Simulation summary

Crystal	Case	Functional	Remark	Drude optical mass parallel to a for the undoped host bands rigidly filled with the same number of conduction electrons [mₑ]	Optical (conductivity) effective mass of electrons in the b direction (undoped host, RBA, same carrier density) [mₑ]	Drude effective mass in the c direction of the dopant-free host with the same number of electrons in rigid bands [mₑ]
MgZnO₂(Pmc21):In_Zn 12.5%, 2.6×10²¹ cm⁻³	atomically ordered alloy, neutral dopants on a regular lattice, r2SCAN cell of the dopant-free crystal, SOC off	HSE06 on r2SCAN geometries	this method missed its lab check	0.567	0.584	0.574
MgZnO₂(Pmc21):F_O 6.25%, 2.6×10²¹ cm⁻³	ordered alloy, periodic array of neutral dopants, site beside 2 Mg and 2 Zn, at the undoped r2SCAN lattice, site symmetry m, no spin-orbit coupling	r²SCAN	the same calculation in HSE06 missed its lab check; another form is close in energy, and other methods may prefer it	0.591	0.612	0.599
MgZnO2 (Pmc21) with Si on 3.12% of the Zn sites (6.6×10²⁰ cm⁻³)	ordered alloy, periodic array of neutral dopants, at the undoped r2SCAN lattice, no spin-orbit coupling	TASK on r2SCAN geometries	the same calculation in HSE06 missed its lab check	0.502	0.531	0.513
MgZnO₂(Pmc21):Al_Zn 12.5%, 2.6×10²¹ cm⁻³	atomically ordered alloy, neutral dopants on a regular lattice, r2SCAN cell of the dopant-free crystal, SOC off	TASK on r2SCAN geometries	the same calculation in HSE06 missed its lab check	0.585	0.621	0.593